Compound; Symmetry; System; Theory; Remark; Result
CaCO3; Pnma; -0.8% biaxial strain in the (001) plane; DFT-LDA; -; hole effective mass (harmonic mean over directions) 2.562 m0
orthorhombic Al3As2Sb; C222_1, No. 20; -; DFT (PBE); -; "hole effective mass (harmonic mean over directions) 0.201 m0; relative energy E_rel (reference: I-4m2 ordering) -6.610 meV/atom"
pyrochlore-type La2Zr2O7; -; +4.5% [001] uniaxial strain, lateral dimensions fixed; DFT (PBE); doubtful; hole effective mass (harmonic mean over directions) 0.820 m0
monoclinic AgSbS2; C2/c, No. 15; +1.5% strain applied along the [001] axis; r2SCAN meta-GGA; -; "hole effective mass (harmonic mean over directions) 0.945 m0; elastic strain energy 0.540 meV/atom; longitudinal stress in uniaxial tension (+) or compression (−) 0.497 GPa"
MoS2; -; sheet, +3% uniaxial strain along a shortest lattice vector; GFN1-xTB (tight binding); -; "hole effective mass (harmonic mean over directions) 1.076 m0; elastic strain energy 6.348 meV/atom; uniaxial stress as force per unit width (positive for tension) 2.110 N/m"
tetragonal SiO2; I4/mmm, No. 139; at a pressure of 6 GPa; DFT (PBEsol); doubtful; hole effective mass (harmonic mean over directions) 1.857 m0
tetragonal K2ClBr; P4/mmm, No. 123; at a pressure of 4.5 GPa; SCAN; -; hole effective mass (harmonic mean over directions) 1.154 m0
monoclinic Ga4Al3As7 (gallium aluminum arsenide); Cm, No. 8; Cm configuration, 48% heteroatomic pairs; DFT (PBE); -; hole effective mass (harmonic mean over directions) 0.126 m0
Ga5P2As3; R3m; +1.5% uniaxial strain along [11-20]; DFT (PBEsol); -; "hole effective mass (harmonic mean over directions) 0.118 m0; elastic strain energy 1.699 meV/atom; longitudinal stress in uniaxial tension (+) or compression (−) 1.763 GPa"
LiBS2; R3m; at 2 GPa; PW91; -; hole effective mass (harmonic mean over directions) 0.791 m0
WMoSe4; -; sheet, -0.8% biaxial strain in its plane; GFN1-xTB (tight binding); -; "hole effective mass (harmonic mean over directions) 0.973 m0; elastic strain energy 1.396 meV/atom; mean in-plane stress (σ_xx + σ_yy)/2 (negative in compression) -0.897 N/m"
cubic Ba2AlTaO6 (barium aluminum tantalum oxide); Fm-3m, No. 225; -; r2SCAN meta-GGA; doubtful; hole effective mass (harmonic mean over directions) 1.171 m0
tetragonal Sr3Ti2HfO9 (strontium titanium hafnium oxide); P4/mmm, No. 123; -; DFT (PBE); -; hole effective mass (harmonic mean over directions) 1.443 m0
tetragonal Mg2CdZnS4 (magnesium cadmium zinc sulfide); P4mm, No. 99; -; mBJ; -; hole effective mass (harmonic mean over directions) 0.539 m0
tetragonal LaNbO4 (lanthanum niobium oxide); P-4m2, No. 115; -; mBJ; -; hole effective mass (harmonic mean over directions) 6.589 m0
monoclinic GeSi3C4; Cm, No. 8; -; PW91; -; hole effective mass (harmonic mean over directions) 0.643 m0